When ZrTi₂N₃ (space group I4/mmm) (uniaxial [110] strain of -1.5%) is calculated with BLYP, the near-Fermi-level density of states (DOS, window half-width ≈ 0.2 eV) is 0.416 states/eV per atom, the energy relative to the unstrained structure is 3.349 meV per atom and the stress along the uniaxial loading direction (positive for tension) is -6.943 GPa.

When Sc2Al3BN6 (space group R3) is calculated with SCAN+rVV10 (remark: doubtful: it includes the strain energy of another functional's geometry), the ΔHf is -1.6 eV atom⁻¹.